{"formula": "gaseous AsHPh", "case": "name: hydrido(phenyl)arsenic", "xc": "binary-encounter-Bethe (BEB) theory on G0W0 levels//ωB97X-D3(BJ)", "remark": "not checked against measurements", "peak position of the electron-impact ionization cross section [eV]": 66}
{"formula": "gaseous (CF3)2C=CH2", "case": "name: hexafluoroisobutene", "xc": "binary-encounter-Bethe (BEB) theory on G0W0 levels//ωB97X-D3(BJ)", "remark": "not checked against measurements", "peak position of the electron-impact ionization cross section [eV]": 110}
{"formula": "gaseous SiH3(hmds)", "case": "name: (bis(trimethylsilyl)amino)silane", "xc": "binary-encounter-Bethe (BEB) theory on G0W0 levels//ωB97X-D3(BJ)", "remark": "not checked against measurements", "peak position of the electron-impact ionization cross section [eV]": 68}
{"formula": "gaseous SiH2Et", "case": "name: ethyldihydridosilicon", "xc": "binary-encounter-Bethe (BEB) theory on G0W0 levels//ωB97X-D3(BJ)", "remark": "not checked against measurements", "peak position of the electron-impact ionization cross section [eV]": 64}
{"formula": "gaseous GeCl3(NEtMe)", "case": "name: trichloro(ethylmethylamino)germane", "xc": "binary-encounter-Bethe (BEB) theory on G0W0 levels//ωB97X-D3(BJ)", "remark": "not checked against measurements", "peak position of the electron-impact ionization cross section [eV]": 71}
{"formula": "gaseous CFBrI2", "case": "name: bromofluorodiiodomethane", "xc": "binary-encounter-Bethe (BEB) theory on G0W0 levels//ωB97X-D3(BJ)", "remark": "not checked against measurements", "peak position of the electron-impact ionization cross section [eV]": 62}
{"formula": "gaseous NCl3", "case": "name: nitrogen trichloride", "xc": "binary-encounter-Bethe (BEB) theory on G0W0 levels//ωB97X-D3(BJ)", "remark": "not checked against measurements", "peak position of the electron-impact ionization cross section [eV]": 72}
{"formula": "gaseous BCpMe2", "case": "name: (cyclopentadienyl)dimethylborane", "xc": "binary-encounter-Bethe (BEB) theory on Hartree-Fock orbitals with an ωB97M-V threshold", "remark": "not checked against measurements", "peak position of the electron-impact ionization cross section [eV]": 74}
{"formula": "gaseous COI2", "case": "name: diiodooxocarbon", "xc": "binary-encounter-Bethe (BEB) theory on G0W0 levels//ωB97X-D3(BJ)", "remark": "not checked against measurements", "peak position of the electron-impact ionization cross section [eV]": 62}
{"formula": "gaseous BN", "case": "name: boron mononitride", "xc": "binary-encounter-Bethe (BEB) theory on G0W0 levels//ωB97X-D3(BJ)", "remark": "not checked against measurements", "peak position of the electron-impact ionization cross section [eV]": 75}
{"formula": "gaseous Al(iPr)2", "case": "name: diisopropylaluminium", "xc": "binary-encounter-Bethe (BEB) theory on G0W0 levels//ωB97X-D3(BJ)", "remark": "not checked against measurements", "peak position of the electron-impact ionization cross section [eV]": 66}
{"formula": "gaseous TeO2", "case": "name: tellurium dioxide", "xc": "binary-encounter-Bethe (BEB) theory on G0W0 levels//ωB97X-D3(BJ)", "remark": "not checked against measurements", "peak position of the electron-impact ionization cross section [eV]": 80}
{"formula": "gaseous SnH3Br", "case": "name: bromotrihydridotin", "xc": "binary-encounter-Bethe (BEB) theory on G0W0 levels//ωB97X-D3(BJ)", "remark": "not checked against measurements", "peak position of the electron-impact ionization cross section [eV]": 57}
{"formula": "gaseous SiF3(NCO)", "case": "name: trifluoro(isocyanato)silane", "xc": "binary-encounter-Bethe (BEB) theory on G0W0 levels//ωB97X-D3(BJ)", "remark": "not checked against measurements", "peak position of the electron-impact ionization cross section [eV]": 106}
{"formula": "gaseous GeMe2(iPr)", "case": "name: isopropyldimethylgermanium", "xc": "binary-encounter-Bethe (BEB) theory on G0W0 levels//ωB97X-D3(BJ)", "remark": "not checked against measurements", "peak position of the electron-impact ionization cross section [eV]": 67}
{"formula": "gaseous BMe3(thf)", "case": "name: trimethyl(tetrahydrofuran)boron", "xc": "binary-encounter-Bethe (BEB) theory on Hartree-Fock orbitals with an ωB97M-V threshold", "remark": "not checked against measurements", "peak position of the electron-impact ionization cross section [eV]": 76}
{"formula": "gaseous BCl2(NMe3)", "case": "name: dichloro(trimethylamine)boron", "xc": "binary-encounter-Bethe (BEB) theory on G0W0 levels//ωB97X-D3(BJ)", "remark": "not checked against measurements", "peak position of the electron-impact ionization cross section [eV]": 70}
{"formula": "gaseous ZnEt(NHMe)", "case": "name: ethyl(methylamido)zinc", "xc": "binary-encounter-Bethe (BEB) theory on G0W0 levels//ωB97X-D3(BJ)", "remark": "not checked against measurements", "peak position of the electron-impact ionization cross section [eV]": 79}
{"formula": "gaseous SiH(NHtBu)2", "case": "name: bis(tert-butylamido)hydridosilicon", "xc": "binary-encounter-Bethe (BEB) theory on G0W0 levels//ωB97X-D3(BJ)", "remark": "not checked against measurements", "peak position of the electron-impact ionization cross section [eV]": 71}
{"formula": "gaseous ZnF", "case": "name: zinc monofluoride", "xc": "binary-encounter-Bethe (BEB) theory on G0W0 levels//ωB97X-D3(BJ)", "remark": "not checked against measurements", "peak position of the electron-impact ionization cross section [eV]": 109}
{"formula": "gaseous O2CH", "case": "name: the neutral radical of the formato ligand", "xc": "binary-encounter-Bethe (BEB) theory on G0W0 levels//ωB97X-D3(BJ)", "remark": "not checked against measurements", "peak position of the electron-impact ionization cross section [eV]": 97}
{"formula": "gaseous ZnCl(hfac)", "case": "name: chloro(hexafluoroacetylacetonato)zinc", "xc": "binary-encounter-Bethe (BEB) theory on G0W0 levels//ωB97X-D3(BJ)", "remark": "not checked against measurements", "peak position of the electron-impact ionization cross section [eV]": 106}
{"formula": "gaseous SnOF", "case": "name: fluorooxotin", "xc": "binary-encounter-Bethe (BEB) theory on G0W0 levels//ωB97X-D3(BJ)", "remark": "not checked against measurements", "peak position of the electron-impact ionization cross section [eV]": 85}
{"formula": "gaseous PH2F", "case": "name: fluorophosphine", "xc": "binary-encounter-Bethe (BEB) theory on G0W0 levels//ωB97X-D3(BJ)", "remark": "not checked against measurements", "peak position of the electron-impact ionization cross section [eV]": 81}